{"compound": "Tl2HgBr4", "space_group": "C2/m", "system": "(110) surface, 8.4 Å film", "method": "DFT (r2SCAN)", "EA [eV]": 3.5}
{"compound": "monoclinic BiGaO3", "space_group": "P21/c", "system": "(0 0 1) surface, 3.8 Å thick", "method": "DFT-PBEsol", "EA [eV]": 2.7}
{"compound": "NiV2O6", "space_group": "Amm2", "system": "(010) surface, 8.0 Å film", "method": "r2SCAN+rVV10", "EA [eV]": 6.8}
{"compound": "MgBiS2Br", "system": "slab cut parallel to the (100) plane, with a thickness of about 13 Å, orientation given in the ordered crystal's own axes", "method": "HISS", "EA [eV]": 3.7}
{"compound": "tetragonal Cs2VOF5", "space_group": "I4mm", "system": "(1 0 0) surface, 6.2 Å thick", "method": "AM05", "EA [eV]": 4.2}
{"compound": "MnSnS4", "system": "two-dimensional (2D) nanosheet", "method": "DFT (r2SCAN)", "EA [eV]": 6.1}
{"compound": "tetragonal ordered Sr0.5Ca0.5O", "space_group": "P4/mmm", "system": "(1 1 0) surface, 17.4 Å thick", "method": "hybrid DFT (HSE06)", "EA [eV]": 0.8}
{"compound": "trigonal SrMg2P2", "space_group": "P-3m1", "system": "(11-20) surface, 10.7 Å thick", "method": "mBEEF", "EA [eV]": 2.6}